Crystal & Symmetry & System & Functional & Result \\
\hline
orthorhombic Ba$_{3}$SnP$_{3}$ (barium tin phosphide) & Pnma, no. 62 & - & r2SCAN+rVV10 & E$_{F}$-referenced center of mass of the occupied P 3p partial DOS -2.55 eV \\
tetragonal HgSb$_{2}$ (mercury antimonide) & I4$_{1}$/amd, no. 141 & - & r2SCAN+rVV10 & interband ε$_{2}$ at 0.5 eV 99; interband ε$_{2}$ at 0.75 eV 69; interband ε$_{2}$ at 1 eV 70; interband ε$_{2}$ at 1.25 eV 65; interband ε$_{2}$ at 1.5 eV 47; interband ε$_{2}$ at 2 eV 27 \\
monoclinic KFeS$_{2}$ (potassium iron sulfide) & C2/c, no. 15 & - & r2SCAN meta-GGA & zz component of the K electric-field-gradient tensor in its principal axis system 0.70 ×10²¹ V/m²; K quadrupolar asymmetry parameter η$_{Q}$ 0.27; K quadrupolar coupling magnitude 1.03 MHz; highest ν$_{NQR}$(K) 0.520 MHz; zz component of the Fe electric-field-gradient tensor in its principal axis system -2.17 ×10²¹ V/m²; Fe quadrupolar asymmetry parameter η$_{Q}$ 0.46 \\
Sc2Ga5Al & Pbam & - & r2SCAN meta-GGA & occupation n_3d per Sc atom 2.1; E$_{F}$-referenced center of mass of the occupied Sc 3d partial DOS -2.31 eV; occupation n_4s per Ga atom 1.1; E$_{F}$-referenced center of mass of the occupied Ga 4s partial DOS -6.58 eV; occupation n_4p per Ga atom 2.1; E$_{F}$-referenced center of mass of the occupied Ga 4p partial DOS -3.85 eV \\
orthorhombic NiIrSi (nickel iridium silicide) & Pnma, no. 62 & - & r2SCAN meta-GGA & Fermi-level DOS projected onto Ni 3d orbitals (per eV per Ni atom) 0.93; Fermi-level DOS projected onto Ir 5d orbitals (per eV per Ir atom) 0.67; Fermi-level DOS projected onto Si 3p orbitals (per eV per Si atom) 0.22 \\
tetragonal Al2 Au1 Cu2 Pt1 Sc2 & P$\bar{4}$m2, no. 115 & - & r2SCAN meta-GGA & occupation n_3d per Sc atom 2.0; E$_{F}$-referenced center of mass of the occupied Sc 3d partial DOS -2.62 eV; occupation n_5d per Pt atom 9.0; E$_{F}$-referenced center of mass of the occupied Pt 5d partial DOS -4.01 eV; occupation n_3d per Cu atom 9.7; E$_{F}$-referenced center of mass of the occupied Cu 3d partial DOS -3.26 eV \\
monoclinic intermetallic TiAu$_{8}$Zn$_{2}$ & C2/m, no. 12 & - & r2SCAN meta-GGA & ρ × λ (worst axis) 28.1 ×10⁻¹⁶ Ω m² \\
trigonal Cs$_{3}$TlMo$_{2}$O$_{8}$ (cesium thallium molybdenum oxide) & P$\bar{3}$m1, no. 164 & - & r2SCAN meta-GGA & ab-plane hole mass 3.1 m_e; c-axis hole mass m$_{h}$,c 25 m_e \\
monoclinic intermetallic La$_{4}$RhIrAu$_{2}$ & P2/m, no. 10 & - & r2SCAN meta-GGA & mean La Bader volume 22.8 Å³; mean Rh Bader volume 30.1 Å³; mean Ir Bader volume 31.9 Å³; mean Au Bader volume 34.7 Å³ \\
rhombohedral ordered Sr$_{0.75}$Ca$_{0.25}$Ir$_{2}$ & R3m, no. 160 & 193Ir Mössbauer spectrum & r2SCAN meta-GGA & mean isomer shift δ with respect to metallic iridium 1.24 mm/s \\
monoclinic BaNiRu$_{2}$O$_{8}$ (barium nickel ruthenium oxide) & C2/m, no. 12 & - & r2SCAN+U & average electron effective mass 4.00 m_e \\
UNpBr6 & C2/m & - & HSE06 hybrid DFT & calculated smallest valence-to-conduction band separation at the same k-point 2.49 eV \\